## Sr3Zn2As4 (C2/m)
r2SCAN results
density: 5.12 g/cc
energy above the convex hull of competing phases: 1 meV atom⁻¹
atomisation energy per atom: 3.23 eV per atom
N(E<sub>F</sub>): 0.10 per eV per atom

## calcite-type ScBO<sub>3</sub>
HSE06 results
calculated minimum vertical gap between the valence and conduction bands: 6.29 eV
density: 3.44 g/cc
energy above the convex hull of competing phases: -20 meV atom⁻¹
measured: density 3.45 g/cm³ (calcite type)

## ordered HgGeAs0.5P1.5 (C2, No. 5), temperature: 300
Boltzmann equation in PET-MAD, on a structure that the potential relaxed and DFT didn't results
remark: without scattering by electrons
direction-averaged lattice thermal conductivity at 300 K from the phonon BTE with a machine-learning interatomic potential: 3.42 W m-1 K-1
isotopically pure mean κ<sub>L</sub> at 300 K (MLIP, BTE): 3.46 W m-1 K-1

## Cs<sub>2</sub>VF<sub>6</sub> (Cmcm, no. 63)
r2SCAN+U results
remark: the magnetic order is undecided
magnetization M: 0.1 μB/atom

## Ti3TlN (Cmcm)
r2SCAN results
calculated bandgap: 0.0 eV

## ZrTa<sub>3</sub>C<sub>4</sub> (Cmmm, no. 65), pair: Ta Zr
PET-MAD, in a cluster expansion on structures that the potential relaxed and DFT didn't results
antisite concentration at 1000 K from a cluster expansion fitted to a machine-learned potential: 75 %
energy of ordering from the cluster expansion of a machine-learned force field: -2 meV atom⁻¹

## BaCrO4 (Pnma)
r2SCAN results
compression modulus: 55 GPa
measured: bulk modulus 53 GPa

## Dy2Te4O11 (C2/c)
HSE06 results
formation enthalpy: -1.9 eV per atom

## Mg3ZnO4 (Pmn21)
HSE06 results
magnetization M: 0.0 μB/atom

## LaPdGa6 (P4/mmm)
r2SCAN, from the Fermi surface results
mean plasma energy ħω_p: 4.73 eV

## NaNdO<sub>2</sub> (I4<sub>1</sub>/amd, no. 141), temperature: 300, carriers: electrons, doping: 19
r2SCAN results
electron mobility μ<sub>e</sub> at 300 K along the second-highest-mobility axis (AMSET): 52 cm²/Vs
fraction of electron scattering due to polar phonons in the pure crystal at 300 K: 96 %
1/τ<sub>POP</sub> (electrons, pure crystal, 300 K): 67.9 per ps
μ<sub>n</sub> from AMSET at 300 K and 10¹⁹ electrons/cm³: 76 cm²/Vs
AMSET n-type conductivity at 300 K for n = 10¹⁹ cm⁻³: 122 S/cm
n-type PF_max at 300 K (AMSET, best axis): 3.5 μW/(cm K²)

## TiNb<sub>4</sub>Mo<sub>3</sub> (1 0 4) surface (P4/mmm, no. 123)
r2SCAN results
surface energy σ: 2.5 J/m²